DFT results

Within PBEsol, a neutral Ga vacancy (VGa) (site 2 of 2) in rhombohedral ScInGa2O6 [#146] (40-atom host supercell) is found to have a total spin magnetic moment of the cell of 2.998 μ_B and a maximum local spin moment of 0.352 μ_B.
Within r2SCAN+D3(BJ), Ca incorporated on the Sc sublattice (CaSc) in trigonal ScAgP2S6 [#163] (substituted fraction x = 1/4) (remark: doubtful) is found to have a total spin magnetic moment of the cell of 1 μ_B.
Within PBE+D3(BJ), In incorporated on the Mo sublattice (InMo) in trigonal WMoS2Se2 [#156] (substituted fraction x = 1/4) (remark: doubtful: the moment doesn't fit the electron count, so bands are partly filled on this k-mesh) is found to have a total spin magnetic moment of the cell of 1.185 μ_B and a maximum local spin moment of 0.156 μ_B.
N incorporated on the O sublattice (NO) in hexagonal HCdOCl [#186] (substituted fraction x = 1/8) was studied in r2SCAN+D4, where its total spin magnetic moment of the cell equals 1 μ_B and its maximum local spin moment equals 0.192 μ_B.